Formula, Symmetry, Theory, Remark, Result
PrRb3Te6Tm2, #12, HSE, 4f levels left out, calculated band gap 1.95 eV
O8P2SiSn, #12, r²SCAN, -, number of 3p electrons per phosphorus atom in filled states 1.1; occupied P 3p band centre relative to the VBM -5.96 eV; number of 2p electrons per oxygen atom in filled states 5.1; occupied O 2p band centre relative to the VBM -3.54 eV
AsGePd5, #123, r²SCAN, -, average Bader volume of Pd 16.0 Å^3; average Bader volume of Ge 14.1 Å^3; average Bader volume of As 14.4 Å^3
barium orthotellurate, #148, r²SCAN, -, number of 2p electrons per oxygen atom in filled states 5.2; occupied O 2p band centre relative to the VBM -1.65 eV
CuRhS2, #11, r²SCAN shifted to the HSE06 gap, -, refractive index along the b axis at 589 nm 4.23; RI at 589 nm (vibration direction 28° from a) 4.58; n(589 nm) at 46° from c 4.81
AlCuMgPd, #216, r²SCAN, -, 400–700 nm absorption cross section per volume of a sphere in water in the small-particle limit 26 μm²/μm³; 700–1350 nm absorption cross section per volume of a sphere in water in the small-particle limit 1.3 μm²/μm³
TaVRu2Sb2, Pm, r²SCAN, -, non-SOC r2SCAN band gap 0.48 eV
C10H7Br2NO3S, #2, r²SCAN+rVV10, -, average Bader volume of C 8.3 Å^3; average Bader volume of H 6.7 Å^3; average Bader volume of O 17.9 Å^3; average Bader volume of N 11.6 Å^3; average Bader volume of S 23.4 Å^3; average Bader volume of Br 33.6 Å^3
Sc2SnTe4, #12, HSE, -, calculated band gap 0.36 eV
CaCoN, P42/mmc, r²SCAN, -, net magnetization 0.00 μ_B/atom
TaNb3Se8, Pm, r²SCAN+rVV10, -, net magnetization 0.00 μ_B/atom
F3In2, #12, r²SCAN with spin–orbit coupling, -, spin splitting ΔE_VB 0.00 meV; α (VB spin splitting) 0.00 eV Å; conduction-band spin splitting 0.00 meV; SOC-induced spin-splitting parameter α (conduction band) 0.00 eV Å
InNa2O4Y, #10, HSE, -, calculated direct band gap 4.21 eV; calculated energy gap including spin-orbit interaction 4.11 eV
CN2Sc6, #12, r²SCAN, -, elastic stiffness constant C11 144 GPa; elastic stiffness constant C12 57.6 GPa; elastic stiffness constant C13 84.5 GPa; elastic stiffness constant C22 242 GPa; elastic stiffness constant C23 34.9 GPa; elastic stiffness constant C33 178 GPa
Ag2Cu3Pd6, #166, r²SCAN, -, cell volume per atom 14.5 Å³ per atom
AlCu2Pt2Ti2Zn, #115, r²SCAN, -, 400–700 nm absorption cross section per volume of a sphere in water in the small-particle limit 15 μm²/μm³; 700–1350 nm absorption cross section per volume of a sphere in water in the small-particle limit 3.7 μm²/μm³